Lu15AgTi16O56 (space group C2/m)
functional: r²SCAN
calculated band-gap energy: 0.98 eV

Cs10Mg7Zn3As10 (space group C222)
functional: HSE
calculated band-gap energy: 1.52 eV

LiCuO2 (space group C2/m)
functional: r2SCAN+U
calculated band-gap energy: 0.88 eV

BaMg3Ga2Ge2O10Cl2 (space group C2)
functional: HSE
calculated band-gap energy: 5.62 eV